* alpha-Ca(BH4)2 (Fddd), (011) surface, ending in B over 3 H, from the bulk band edges: HSE06 valence band maximum below the vacuum level 8.9 eV
* orthorhombic BaTiO<sub>3</sub>, (010) face, half a layer of O termination above BaTiO, from the bulk band edges: r²SCAN valence band maximum below the vacuum level 6.2 eV
* rhombohedral ordered Mg<sub>0.5</sub>Hg<sub>0.5</sub>Te (R3m), (11-20) face, MgHgTe<sub>2</sub> termination above MgHgTe<sub>2</sub>, from the bulk band edges: r2SCAN+rVV10 valence band maximum below the vacuum level 5.4 eV
* monoclinic Ca<sub>5</sub>CuO<sub>6</sub> (C2/m), (10-1) face, O termination above Ca<sub>5</sub>CuO<sub>4</sub>, from the bulk band edges: HSE06 valence band maximum below the vacuum level 4.7 eV
* rhombohedral Mg<sub>2</sub>FeNbO<sub>6</sub> (R3), (11-20) face, O termination above O, O and Mg<sub>2</sub>FeNb, from the bulk band edges: HSE06 valence band maximum below the vacuum level 7.9 eV
* GeKS4Y (P21), (10-1) surface, top layer Y, then S, from the bulk band edges: r2SCAN+rVV10 valence band maximum below the vacuum level 5.6 eV
* orthorhombic ordered Hf<sub>0.5</sub>Ti<sub>0.5</sub>O<sub>2</sub> (Cmmm), (110) face, O termination above Hf, from the bulk band edges: HSE06 valence band maximum below the vacuum level 8.8 eV
* (010) C12H8MnN4S2 surface (C2/c, No. 15), terminated by 4 H (out of MnH4S2), with 2 C, 2 C, 2 C, 2 C, 2 H, C2N2, 2 H, MnS2 (out of MnH4S2) and 2 C beneath, from the bulk band edges: HSE06 valence band maximum below the vacuum level 3.9 eV
* monoclinic RbIn<sub>3</sub>S<sub>5</sub> (P2/m), (001) face, half a layer of Rb termination above S, from the bulk band edges: HSE06 valence band maximum below the vacuum level 5.7 eV
* trigonal SrPdWO<sub>6</sub> (P312), (0001) face, half a layer of Sr termination above 3 O, from the bulk band edges: HSE06 valence band maximum below the vacuum level 5.2 eV
* C6H8Cl2CuN2 (C2/m), (100) surface, ending in H2Cl over 2 H, from the bulk band edges: r2SCAN+rVV10 valence band maximum below the vacuum level 6.3 eV
* Ba3Sn2 (P43212), (102) surface, ending in Ba over Ba and 2 Ba, from the bulk band edges: r²SCAN valence band maximum below the vacuum level 2.2 eV
* cubic BaF<sub>2</sub>, (110) face, BaF<sub>2</sub> termination above BaF<sub>2</sub>, from the bulk band edges: HSE06 valence band maximum below the vacuum level 8.1 eV
* Cu2GaAlS4 (I-4), (101) surface, ending in S over Al, S and Ga, from the bulk band edges: HSE06 valence band maximum below the vacuum level 6.2 eV
* tetragonal Ba<sub>5</sub>Bi<sub>3</sub>O (I4/mcm), (001) face, 0.5 Ba (out of 2 Ba) termination above BaBi<sub>2</sub>, from the bulk band edges: HSE06 valence band maximum below the vacuum level 2.2 eV
* tetragonal Ag<sub>2</sub>CuVTe<sub>4</sub> (P-42m), (100) face, half a layer of Ag termination above 2 Te, from the bulk band edges: r2SCAN+rVV10 valence band maximum below the vacuum level 4.2 eV
* orthorhombic Cs<sub>2</sub>KCoF<sub>6</sub> (Immm), (001) face, F termination above 2 Cs, from the bulk band edges: r2SCAN+U valence band maximum below the vacuum level 6.4 eV
* orthorhombic CrN (Immm), (011) face, half a layer of N termination above Cr, from the bulk band edges: r²SCAN valence band maximum below the vacuum level 6.0 eV
* tetragonal BaSr<sub>3</sub>Bi<sub>2</sub>O (I4mm), (110) face, half a layer of Sr termination above BaSrBi<sub>2</sub>O, from the bulk band edges: HSE06 valence band maximum below the vacuum level 2.6 eV
* orthorhombic Sr<sub>2</sub>Al<sub>6</sub>O<sub>11</sub> (Pnnm), (001) face, 2 O (out of AlO<sub>4</sub>) termination above Al<sub>2</sub>O<sub>2</sub>, from the bulk band edges: r²SCAN valence band maximum below the vacuum level 6.9 eV
* pyrochlore Y<sub>2</sub>Ru<sub>2</sub>O<sub>7</sub>, (100) face, half a layer of Y<sub>2</sub>Ru<sub>2</sub> termination above O, from the bulk band edges: r²SCAN valence band maximum below the vacuum level 3.4 eV
* monoclinic AgTiO(AsO<sub>4</sub>) (C2/c), (11-1) face, Ag termination above O, from the bulk band edges: HSE06 valence band maximum below the vacuum level 7.7 eV
* graţianite (Bi<sub>2</sub>MnS<sub>4</sub>), (001) face, S termination above Bi, from the bulk band edges: HSE06 valence band maximum below the vacuum level 5.3 eV
* orthorhombic CaAgVO<sub>4</sub> (Pnma), (001) face, half a layer of O termination above half a layer of O, Ag, V, 2 O, Ca, Ca, 2 O, V, Ag and 2 O, from the bulk band edges: HSE06 valence band maximum below the vacuum level 7.3 eV
* AgInCr4Se8 (F-43m), (110) surface, ending in Cr over 2 Se, from the bulk band edges: r²SCAN valence band maximum below the vacuum level 5.4 eV
* orthorhombic K(NH<sub>3</sub>)<sub>2</sub>NH<sub>2</sub> (C222<sub>1</sub>), (010) face, 2 H termination above 2 N, from the bulk band edges: HSE06 valence band maximum below the vacuum level 4.0 eV
* tetragonal ordered Mg<sub>0.5</sub>Cd<sub>0.5</sub>Te (I-42d), (001) face, Cd (out of MgCd) termination above 2 Te, from the bulk band edges: r2SCAN+rVV10 valence band maximum below the vacuum level 5.7 eV
* AlPO4·2H2O (P21/c), (010) surface, ending in H over O and OH, from the bulk band edges: HSE06 valence band maximum below the vacuum level 8.7 eV
* cubic ScN, (210) face, ScN termination above ScN, from the bulk band edges: HSE06 valence band maximum below the vacuum level 4.0 eV
* CdSnSbP (Cc), (11-1) surface, ending in half a plane of Sb over Sn, Sb and Sn, from the bulk band edges: HSE06 valence band maximum below the vacuum level 4.5 eV
* orthorhombic Gd<sub>2</sub>GeO<sub>5</sub> (Pnma), (210) face, 3 O termination above 2 O, from the bulk band edges: HSE06 valence band maximum below the vacuum level 7.0 eV
* orthorhombic Cs<sub>2</sub>Al<sub>2</sub>Si<sub>3</sub>O<sub>10</sub> (Fdd2), (010) face, AlO termination above O, from the bulk band edges: r²SCAN valence band maximum below the vacuum level 7.2 eV